Calculated properties

amorphous Al₂O₃ surface with an OH density of 7.2 nm⁻², dicarbonyl(methylcyclopentadienyl)(nitrosyl)molybdenum adsorbed on a full inhibitor layer of aniline (bound by aniline + OH* → C6H6N* + H2O; 4.5 per nm²), A = 1.11 nm² per cell by r2SCAN+rVV10 (remark: one patch of a glass that a learned potential made; the slab has a lower form) → shortest distance from the molecule's Mo to an inhibitor's H 3.15 Å, height of the precursor's Mo above the undisturbed layer's top heavy atom 3.1 Å, net Bader charge of the adsorbed molecule -0.01 e
bare (100) face of TiN, MoO2Br2 adsorbed on a full inhibitor layer of butanethiol (bound by BuSH → C4H9S* + ½ H2; 5.6 per nm²), less one molecule per cell,, A = 1.78 nm² per cell by r2SCAN+rVV10 (remark: it binds more strongly between the inhibitors; its electronic state is in doubt; the reference layer relaxed to a lower form) → shortest distance from the molecule's Mo to an inhibitor's H 3.09 Å, height of the precursor's Mo above the undisturbed layer's top heavy atom 2.0 Å, net Bader charge of the adsorbed molecule -0.24 e
bare Mo(110) slab, bis(ethylbenzene)molybdenum adsorbed on a full inhibitor layer of 3-hexyne (bound by hexyne → C6H9* + ½ H2; 3.3 per nm²), A = 1.54 nm² per cell by r2SCAN+rVV10 → shortest distance from the molecule's Mo to an inhibitor's H 3.23 Å, height of the precursor's Mo above the undisturbed layer's top heavy atom 3.2 Å, net Bader charge of the adsorbed molecule 0.14 e
bare W(110), MoO2Cl2 adsorbed on a full inhibitor layer of butylphosphonic acid (bound by BuPO3H2 → PC4H10O3* + ½ H2; 5.4 per nm²), 1.48 nm² cell by r2SCAN+rVV10 (remark: the adsorbed precursor is ionized, so this holds only at about one per cell) → shortest distance from the molecule's Mo to an inhibitor's H 2.99 Å, height of the precursor's Mo above the undisturbed layer's top heavy atom 0.9 Å, net Bader charge of the adsorbed molecule -0.55 e